Simulation summary

GeV$_{5}$ [Cmmm]; DFT (r2SCAN); intraband plasma frequency 3.01 eV; square root of the mean-square Fermi velocity 2.32 ×10⁵ m/s; ρ$_{0}$ × λ 13.6 ×10⁻¹⁶ Ω m²; ħω_p,min 2.80 eV; ω$_{p}$,max 3.23 eV; ρ$_{0λ}$ along the best axis 12.4 ×10⁻¹⁶ Ω m²
AuGaY [Imm2]; DFT (r2SCAN); intraband plasma frequency 3.97 eV; square root of the mean-square Fermi velocity 6.46 ×10⁵ m/s; ρ$_{0}$ × λ 21.4 ×10⁻¹⁶ Ω m²; ħω_p,min 3.76 eV; ω$_{p}$,max 4.15 eV; ρ$_{0λ}$ along the best axis 16.2 ×10⁻¹⁶ Ω m²
PrAl2Si2 [P-3m1]; DFT (r2SCAN); intraband plasma frequency 4.48 eV; square root of the mean-square Fermi velocity 7.01 ×10⁵ m/s; ρ$_{0}$ × λ 18.3 ×10⁻¹⁶ Ω m²; ħω_p,min 1.91 eV; ω$_{p}$,max 5.32 eV; ρ$_{0λ}$ along the best axis 13.2 ×10⁻¹⁶ Ω m²
MnNa$_{2}$Se$_{4}$Y [P2/m]; DFT (r2SCAN); intraband plasma frequency 1.36 eV; square root of the mean-square Fermi velocity 2.73 ×10⁵ m/s; ρ$_{0}$ × λ 77.2 ×10⁻¹⁶ Ω m²; ħω_p,min 0.95 eV; ω$_{p}$,max 1.67 eV; ρ$_{0λ}$ along the best axis 56.7 ×10⁻¹⁶ Ω m²
Pd$_{4}$SbTe [Cmc2$_{1}$]; DFT (r2SCAN); intraband plasma frequency 3.27 eV; square root of the mean-square Fermi velocity 4.81 ×10⁵ m/s; ρ$_{0}$ × λ 23.3 ×10⁻¹⁶ Ω m²; ħω_p,min 2.10 eV; ω$_{p}$,max 4.27 eV; ρ$_{0λ}$ along the best axis 14.0 ×10⁻¹⁶ Ω m²
SrRhIrSn2 [P4/nmm]; DFT (r2SCAN); intraband plasma frequency 3.73 eV; square root of the mean-square Fermi velocity 5.04 ×10⁵ m/s; ρ$_{0}$ × λ 18.7 ×10⁻¹⁶ Ω m²; ħω_p,min 2.25 eV; ω$_{p}$,max 4.29 eV; ρ$_{0λ}$ along the best axis 14.2 ×10⁻¹⁶ Ω m²
AgEuS$_{3}$Sc [C2/m]; DFT (r2SCAN); intraband plasma frequency 0.56 eV; square root of the mean-square Fermi velocity 1.05 ×10⁵ m/s; ρ$_{0}$ × λ 291 ×10⁻¹⁶ Ω m²; ħω_p,min 0.18 eV; ω$_{p}$,max 0.68 eV; ρ$_{0λ}$ along the best axis 173 ×10⁻¹⁶ Ω m²
PdSe$_{6}$Zr$_{2}$ [C2/m]; r2SCAN+rVV10; intraband plasma frequency 2.25 eV; square root of the mean-square Fermi velocity 3.55 ×10⁵ m/s; ρ$_{0}$ × λ 37.1 ×10⁻¹⁶ Ω m²; ħω_p,min 0.38 eV; ω$_{p}$,max 3.32 eV; ρ$_{0λ}$ along the best axis 18.1 ×10⁻¹⁶ Ω m²
PtS$_{2}$Se$_{4}$Ta$_{2}$ [C2/m]; r2SCAN+rVV10; intraband plasma frequency 2.24 eV; square root of the mean-square Fermi velocity 5.58 ×10⁵ m/s; ρ$_{0}$ × λ 56.4 ×10⁻¹⁶ Ω m²; ħω_p,min 0.20 eV; ω$_{p}$,max 3.79 eV; ρ$_{0λ}$ along the best axis 19.8 ×10⁻¹⁶ Ω m²
ZrZn16 [Cmcm]; DFT (r2SCAN); intraband plasma frequency 3.81 eV; square root of the mean-square Fermi velocity 6.01 ×10⁵ m/s; ρ$_{0}$ × λ 21.8 ×10⁻¹⁶ Ω m²; ħω_p,min 3.32 eV; ω$_{p}$,max 4.22 eV; ρ$_{0λ}$ along the best axis 17.9 ×10⁻¹⁶ Ω m²
Cl$_{6}$LiNaRh [P$\bar{3}$1c]; DFT (r2SCAN); intraband plasma frequency 0.90 eV; square root of the mean-square Fermi velocity 1.18 ×10⁵ m/s; ρ$_{0}$ × λ 74.9 ×10⁻¹⁶ Ω m²; ħω_p,min 0.81 eV; ω$_{p}$,max 1.06 eV; ρ$_{0λ}$ along the best axis 55.2 ×10⁻¹⁶ Ω m²
Al$_{2}$Y [P6$_{3}$/mmc]; DFT (r2SCAN); intraband plasma frequency 2.87 eV; square root of the mean-square Fermi velocity 3.63 ×10⁵ m/s; ρ$_{0}$ × λ 22.8 ×10⁻¹⁶ Ω m²; ħω_p,min 1.99 eV; ω$_{p}$,max 3.22 eV; ρ$_{0λ}$ along the best axis 18.7 ×10⁻¹⁶ Ω m²
BiIn$_{5}$ [R32]; DFT (r2SCAN); intraband plasma frequency 7.10 eV; square root of the mean-square Fermi velocity 10.8 ×10⁵ m/s; ρ$_{0}$ × λ 11.1 ×10⁻¹⁶ Ω m²; ħω_p,min 5.81 eV; ω$_{p}$,max 7.66 eV; ρ$_{0λ}$ along the best axis 9.87 ×10⁻¹⁶ Ω m²
Y3ZnIn3Ge2 [P-62m]; DFT (r2SCAN); intraband plasma frequency 2.69 eV; square root of the mean-square Fermi velocity 4.21 ×10⁵ m/s; ρ$_{0}$ × λ 30.8 ×10⁻¹⁶ Ω m²; ħω_p,min 2.68 eV; ω$_{p}$,max 2.69 eV; ρ$_{0λ}$ along the best axis 30.6 ×10⁻¹⁶ Ω m²
La$_{5}$Te$_{7}$ [C2/m]; r2SCAN+rVV10; intraband plasma frequency 1.60 eV; square root of the mean-square Fermi velocity 4.55 ×10⁵ m/s; ρ$_{0}$ × λ 88.4 ×10⁻¹⁶ Ω m²; ħω_p,min 0.75 eV; ω$_{p}$,max 2.40 eV; ρ$_{0λ}$ along the best axis 40.7 ×10⁻¹⁶ Ω m²
EuRhSi$_{3}$ [I4mm]; DFT (r2SCAN); intraband plasma frequency 3.17 eV; square root of the mean-square Fermi velocity 3.98 ×10⁵ m/s; ρ$_{0}$ × λ 20.6 ×10⁻¹⁶ Ω m²; ħω_p,min 2.42 eV; ω$_{p}$,max 3.49 eV; ρ$_{0λ}$ along the best axis 17.3 ×10⁻¹⁶ Ω m²
Nb$_{4}$SnTa$_{3}$ [P4/mmm]; DFT (r2SCAN); intraband plasma frequency 4.56 eV; square root of the mean-square Fermi velocity 4.00 ×10⁵ m/s; ρ$_{0}$ × λ 10.0 ×10⁻¹⁶ Ω m²; ħω_p,min 4.43 eV; ω$_{p}$,max 4.82 eV; ρ$_{0λ}$ along the best axis 9.32 ×10⁻¹⁶ Ω m²
Ru$_{8}$ScY$_{3}$ [R3m]; DFT (r2SCAN); intraband plasma frequency 3.62 eV; square root of the mean-square Fermi velocity 3.23 ×10⁵ m/s; ρ$_{0}$ × λ 13.9 ×10⁻¹⁶ Ω m²; ħω_p,min 3.21 eV; ω$_{p}$,max 3.82 eV; ρ$_{0λ}$ along the best axis 12.5 ×10⁻¹⁶ Ω m²
AgCo4Se8 [F-43m]; DFT (r2SCAN); intraband plasma frequency 2.52 eV; square root of the mean-square Fermi velocity 2.67 ×10⁵ m/s; ρ$_{0}$ × λ 23.4 ×10⁻¹⁶ Ω m²
Mn$_{4}$TaW [P$\bar{3}$m1]; DFT (r2SCAN); intraband plasma frequency 1.61 eV; square root of the mean-square Fermi velocity 1.34 ×10⁵ m/s; ρ$_{0}$ × λ 27.8 ×10⁻¹⁶ Ω m²; ħω_p,min 1.44 eV; ω$_{p}$,max 1.90 eV; ρ$_{0λ}$ along the best axis 21.5 ×10⁻¹⁶ Ω m²
Hf4PtAg [P4/mmm]; DFT (r2SCAN); intraband plasma frequency 3.87 eV; square root of the mean-square Fermi velocity 4.60 ×10⁵ m/s; ρ$_{0}$ × λ 16.3 ×10⁻¹⁶ Ω m²; ħω_p,min 2.65 eV; ω$_{p}$,max 4.36 eV; ρ$_{0λ}$ along the best axis 13.0 ×10⁻¹⁶ Ω m²
CoPt9Zn2 [P4/mmm]; DFT (r2SCAN); intraband plasma frequency 4.70 eV; square root of the mean-square Fermi velocity 4.06 ×10⁵ m/s; ρ$_{0}$ × λ 9.76 ×10⁻¹⁶ Ω m²; ħω_p,min 4.03 eV; ω$_{p}$,max 5.01 eV; ρ$_{0λ}$ along the best axis 8.63 ×10⁻¹⁶ Ω m²
B$_{2}$CNi$_{2}$Pr [I4/mmm]; DFT (r2SCAN); intraband plasma frequency 4.57 eV; square root of the mean-square Fermi velocity 5.08 ×10⁵ m/s; ρ$_{0}$ × λ 12.4 ×10⁻¹⁶ Ω m²; ħω_p,min 3.90 eV; ω$_{p}$,max 4.87 eV; ρ$_{0λ}$ along the best axis 10.6 ×10⁻¹⁶ Ω m²
IrMgRhV [F$\bar{4}$3m]; DFT (r2SCAN); intraband plasma frequency 2.40 eV; square root of the mean-square Fermi velocity 1.87 ×10⁵ m/s; ρ$_{0}$ × λ 18.0 ×10⁻¹⁶ Ω m²; current spin polarisation P 99 %